Calculated properties

Crystal; Symmetry; System; Functional; Result; lab value
platinum monoboride; R-3m, rhombohedral; -; DFT-r2SCAN; "density 14.69 g/cm³; energy above competing phases 13 meV/atom; cohesive energy 6.14 eV/atom; states at Fermi level 0.19 per eV per atom"; PtB (hexagonal, P63/mmc): density = 17.25 g/cm³ (theoretical density from lattice)
Li2BeSe2; I-42d, tetragonal; -; r2SCAN+rVV10; "density 3.60 g/cm³; cohesive energy 3.67 eV/atom"; -
LiTiNbN3; Imm2, orthorhombic; -; DFT-r2SCAN; "density 5.44 g/cm³; energy above competing phases 10 meV/atom; cohesive energy 5.95 eV/atom; states at Fermi level 0.21 per eV per atom"; -
lutetium monotelluride; P6_3/mmc, hexagonal; -; DFT-r2SCAN; "density 9.11 g/cm³; cohesive energy 4.59 eV/atom; states at Fermi level 0.61 per eV per atom"; -
SrPt2Si2; I4/mmm; -; DFT-PBEsol; "density 9.76 g/cm³; states at Fermi level 0.51 per eV per atom"; -
Au2XeSe; P4/nmm; -; r2SCAN+D4; "density 6.78 g/cm³; energy above competing phases 106 meV/atom"; -
LiCu3Ga2; P-3m1; -; DFT-r2SCAN; "density 7.34 g/cm³; cohesive energy 3.32 eV/atom; states at Fermi level 0.204 per eV per atom"; -
HoZnSiH; P4/nmm; -; DFT-r2SCAN; "density 7.48 g/cm³; states at Fermi level 0.082 per eV per atom"; -
LiAgCrO4; I-4; no spin; DFT-r2SCAN; "density 3.94 g/cm³; cohesive energy 4.38 eV/atom"; -
Pr4O4Se3; Amm2, orthorhombic; -; DFT-r2SCAN; "density 6.32 g/cm³; energy above competing phases -22 meV/atom"; Pr4O4Se3 (phase not stated): density = 6.42 g/cm³ (directly measured density)
SbO(PO4); C2/c, monoclinic; -; r2SCAN+rVV10; "density 4.49 g/cm³; energy above competing phases -105 meV/atom; cohesive energy 4.93 eV/atom"; -
ZrRuSb; F-43m, cubic; -; r2SCAN+rVV10; "density 8.36 g/cm³; energy above competing phases 79 meV/atom; cohesive energy 5.81 eV/atom; states at Fermi level 1.31 per eV per atom"; -